Task: estimate the PBEsol result for CoZrSi (space group #129).
Answer: atomic volume 14.6 A^3/atom